oxygen vacancy near the a-ZrO₂/a-SiO₂ interface, 0.6 Å from interface 2 in a-ZrO₂, coordinated by 1 Si and 2 Zr by r2SCAN meta-GGA (remark: one site in one model; the glass itself may hold the carrier; the defect moves or rebonds away from this site; includes a wider rearrangement of the stack; a lower structure may be missing; the same calculation in HSE06 missed its lab check) => (+2/0) charge transition level above the a-ZrO₂ VBM 3.67 eV
oxygen vacancy near the a-ZrO₂/a-Al₂O₃ interface, 0.0 Å from interface 1 in a-Al₂O₃, coordinated by 2 Al and 1 Zr by HSE06 hybrid DFT (remark: one site in one model; the glass itself may hold the carrier; not converged with the cell's size; an unsure charge correction; this method missed its lab check) => (+1/0) charge transition level above the a-ZrO₂ VBM 4.90 eV, trap level (+1/0) below EC of a-ZrO₂ 0.17 eV, (+1/0) charge transition level above the a-Al₂O₃ VBM 4.95 eV, trap level (+1/0) below EC of a-Al₂O₃ 0.49 eV